With RPA@r2SCAN, we obtain for Al1 Cu2 Mo1 (P4/mmm) a ΔHf of 0.0 eV/atom.
With r2SCAN+SOC, we obtain for In2 Rh6 Sn1 Ti3 (Immm) (remark: doubtful: it includes the strain energy of another functional's geometry) a ΔHf of -0.8 eV/atom.
Calculations on Ag1 La4 O7 (C2/m) with DFT (r2SCAN) yield a ΔHf of -3.2 eV/atom.
With DFT-PBEsol, we obtain for Co5 Hf4 Zr1 (P4/mmm) a ΔHf of -0.4 eV/atom.